Computed values

Compound; Space group; System; Functional; Remark; Result
CaF2; Fm-3m; La on Ca's site; r2SCAN with HSE06 band edges; further charges may be stable; "number of unpaired spins in charge state +1 0.00; number of unpaired spins in charge state 0 1"
fergusonite YNbO4; C2/c; Nb on Y's site; r2SCAN with HSE06 band edges; further charges may be stable; "number of unpaired spins in charge state +2 0.00; number of unpaired spins in charge state +1 1; number of unpaired spins in charge state 0 2"
Mg2GeSiN4; Pmn21; Sb_Ge; r2SCAN with HSE06 band edges; -; "number of unpaired spins in charge state +1 0.00; number of unpaired spins in charge state 0 1; number of unpaired spins in charge state -1 0.00"
Tb3ONSe2; C2/m; v_N; r2SCAN with HSE06 band edges; further charges may be stable; "number of unpaired spins in charge state +3 0.00; number of unpaired spins in charge state +2 1; number of unpaired spins in charge state +1 0.00"